{"formula": "the aqueous cleavage of the Ge-Ge bond of Ge(OGeH3)2(GeH3)-GeH3 (a cluster model of germanium under its native oxide) by OH⁻", "case": "3 further explicit waters, etchant at 1 mol/L, associative path", "xc": "LC-ωPBE-D3(BJ)/SMD//B3LYP-D4", "remark": "this method missed its lab check", "G(product complex) − G(separated reactants) at 25 °C [kJ mol⁻¹]": 1.6}
{"formula": "aqueous-phase scission of the silicon–germanium bond in SiF3-Ge(SiH3)3 (a molecular model for SiGe) by the HF2⁻ ion", "case": "3 further explicit waters, etchant at 1 mol/L, associative path", "xc": "LC-ωPBE-D3(BJ)/SMD//B3LYP-D4", "remark": "this method missed its lab check", "G(product complex) − G(separated reactants) at 25 °C [kJ mol⁻¹]": -115.1}
{"formula": "aqueous-phase scission of the silicon–germanium bond in SiF3-Ge(SiH3)3 (a molecular model for SiGe) by the OH⁻ ion", "case": "3 further explicit waters, etchant at 1 mol/L, associative path", "xc": "r2SCAN-D4/SMD//B3LYP-D4", "remark": "this method missed its lab check", "G(product complex) − G(separated reactants) at 25 °C [kJ mol⁻¹]": -148.5}
{"formula": "H3PO4 attack on a Si(OH)2F-OSi(OH)3 cluster representing SiO2 with Si–O bond rupture in aqueous medium", "case": "no further explicit waters, etchant at 1 mol/L, associative path", "xc": "ωB97M-V/C-PCM//B3LYP-D4", "remark": "this method missed its lab check", "G(product complex) − G(separated reactants) at 25 °C [kJ mol⁻¹]": 15.4}